- Cs2KCo(CN)6 (P21/c): r2SCAN gap slope with pressure 50.4 meV/GPa, calculated gap slope with log volume -0.86 eV, calculated least direct gap slope with log volume -0.86 eV, hydrostatic bulk modulus 17.1 GPa
- InNbO6Ti (#163): r2SCAN gap slope with pressure 14.2 meV/GPa, calculated gap slope with log volume -2.51 eV, calculated least direct gap slope with log volume -3.07 eV, hydrostatic bulk modulus 176 GPa
- AsBaBiO5 (#2): r2SCAN gap slope with pressure 47.4 meV/GPa, calculated gap slope with log volume -1.61 eV, calculated least direct gap slope with log volume -1.61 eV, hydrostatic bulk modulus 34.0 GPa
- C32H30Ag2N4O8 (#2): r2SCAN+rVV10 gap slope with pressure -15.9 meV/GPa, calculated gap slope with log volume 0.29 eV, calculated least direct gap slope with log volume 0.44 eV, hydrostatic bulk modulus 18.3 GPa
- Ba3Hf2O9Zr (#164): r2SCAN gap slope with pressure 15.0 meV/GPa, calculated gap slope with log volume -2.53 eV, calculated least direct gap slope with log volume -1.16 eV, hydrostatic bulk modulus 169 GPa
- PdSiS3 (C2/m): r2SCAN+rVV10 gap slope with pressure -59.1 meV/GPa, calculated gap slope with log volume 1.34 eV, calculated least direct gap slope with log volume 0.65 eV, hydrostatic bulk modulus 22.6 GPa
- La3GaOS5 (Pnma): r2SCAN gap slope with pressure -23.1 meV/GPa, calculated gap slope with log volume 1.74 eV, calculated least direct gap slope with log volume 1.74 eV, hydrostatic bulk modulus 75.1 GPa
- Ba2CrFO3 (#129): r2SCAN+U gap slope with pressure 34.0 meV/GPa, calculated gap slope with log volume -3.11 eV, calculated least direct gap slope with log volume -3.10 eV, log moment slope with log volume 0.14, hydrostatic bulk modulus 91.6 GPa
- La(SH)S (P21/m): r2SCAN gap slope with pressure -70.8 meV/GPa, calculated gap slope with log volume 3.16 eV, calculated least direct gap slope with log volume 3.32 eV, hydrostatic bulk modulus 44.7 GPa
- Ga10O20PtSr3 (#12): r2SCAN gap slope with pressure 33.2 meV/GPa, calculated gap slope with log volume -3.45 eV, calculated least direct gap slope with log volume -6.95 eV, hydrostatic bulk modulus 104 GPa
- BaCCuF2O3 (#176): r2SCAN gap slope with pressure -1.1 meV/GPa, calculated gap slope with log volume 0.08 eV, calculated least direct gap slope with log volume -0.11 eV, log moment slope with log volume 0.00, hydrostatic bulk modulus 71.1 GPa
- AsAuCaSr (#216): r2SCAN+rVV10 gap slope with pressure -20.9 meV/GPa, calculated gap slope with log volume 1.11 eV, calculated least direct gap slope with log volume -1.26 eV, hydrostatic bulk modulus 53.3 GPa
- As3LaMg3 (#194): r2SCAN+rVV10 gap slope with pressure -31.9 meV/GPa, calculated gap slope with log volume 1.87 eV, calculated least direct gap slope with log volume 1.73 eV, hydrostatic bulk modulus 58.6 GPa
- C6H6ClO2PSn (#2): r2SCAN+rVV10 gap slope with pressure -109 meV/GPa, calculated gap slope with log volume 1.51 eV, calculated least direct gap slope with log volume 1.79 eV, hydrostatic bulk modulus 13.9 GPa
- Al10B12Ba8O41 (#2): r2SCAN gap slope with pressure 47.9 meV/GPa, calculated gap slope with log volume -3.46 eV, calculated least direct gap slope with log volume -3.44 eV, hydrostatic bulk modulus 72.4 GPa
- MoO4Sr2 (#61): r2SCAN+U gap slope with pressure -23.8 meV/GPa, calculated gap slope with log volume 3.17 eV, calculated least direct gap slope with log volume 2.24 eV, log moment slope with log volume 0.47, hydrostatic bulk modulus 133 GPa
- BaCrO6SnSr (#216): r2SCAN+U gap slope with pressure 5.5 meV/GPa, calculated gap slope with log volume -0.94 eV, calculated least direct gap slope with log volume -1.06 eV, log moment slope with log volume 0.64, hydrostatic bulk modulus 172 GPa
- CsLaO8S2 (#14): r2SCAN gap slope with pressure 85.6 meV/GPa, calculated gap slope with log volume -2.39 eV, calculated least direct gap slope with log volume -2.40 eV, hydrostatic bulk modulus 27.9 GPa
- F3SSr3 (#148): r2SCAN gap slope with pressure 32.9 meV/GPa, calculated gap slope with log volume -1.70 eV, hydrostatic bulk modulus 51.7 GPa
- Cl10La6Os (#2): r2SCAN+rVV10 gap slope with pressure 1.6 meV/GPa, calculated gap slope with log volume -0.04 eV, calculated least direct gap slope with log volume 0.43 eV, hydrostatic bulk modulus 25.8 GPa
- F5GaSn (#15): r2SCAN gap slope with pressure 110 meV/GPa, calculated gap slope with log volume -2.98 eV, calculated least direct gap slope with log volume -2.93 eV, hydrostatic bulk modulus 27.2 GPa
- LiBH4·H2O (#14): r2SCAN+rVV10 gap slope with pressure 148 meV/GPa, calculated gap slope with log volume -1.91 eV, calculated least direct gap slope with log volume -2.56 eV, hydrostatic bulk modulus 12.9 GPa
- Rb2GaB5O10·4H2O (#20): r2SCAN gap slope with pressure 106 meV/GPa, calculated gap slope with log volume -3.45 eV, calculated least direct gap slope with log volume -3.45 eV, hydrostatic bulk modulus 32.6 GPa
- LiCu2F6 (P42/mnm): r2SCAN gap slope with pressure -3.6 meV/GPa, calculated gap slope with log volume 0.30 eV, calculated least direct gap slope with log volume -0.12 eV, log moment slope with log volume -0.03, hydrostatic bulk modulus 84.8 GPa